{"compound": "K2RuO2F4", "space_group": "C2/m", "method": "DFT-PBEsol", "remark": "doubtful", "mean electron mass [electron masses]": 5.66}